DFT results

formula; symmetry; case; method; remark; result
(100) tetragonal Co4 Ir1 surface; I4/m; 8.4-Å-thick slab; PBEsol+DMFT; -; "largest long-lived d-shell local moment in the paramagnetic state 1.376 Bohr magnetons; maximum instantaneous local moment of a d shell 1.817 Bohr magnetons; quasiparticle mass renormalization 2.716"
MgCd2Sn2Se5; R3m; (11-20) surface, 6.1 Å film; r²SCAN; doubtful: it includes the strain energy of another functional's geometry; γ_surf 0.52 J m-2
tetragonal Al1 In1 Zr2; I-4m2; Ti incorporated on the Zr sublattice (site 1 of 2), sublattice concentration 1/18; HSE; -; substitution energy E_sub 0.40 eV
BaIr2In5; Immm; -; GGA-PBEsol; -; E_form -0.31 eV/atom
Au3TaSeS3; R3m; -; rSCAN; doubtful: it includes the strain energy of another functional's geometry; alloy formation enthalpy from the P-43m parent compounds Au3TaSe4 and Au3TaS4 -3.508 meV atom⁻¹
monoclinic S2 Se6 Sn3 Ta1; P2/m; ultrathin sheet, number of layers: 2; r2SCAN+D3(BJ)+SOC; -; energy of cleavage 0.32 J m-2
HfNbMn2; P4/mmm; (110) surface, 4.3 Å film; PBEsol+SOC; -; total magnetic moment per atom 0.66 μ_B/atom
monoclinic Co1 Mg4; C2/c; -; LDA; -; computed Eg 0.00 eV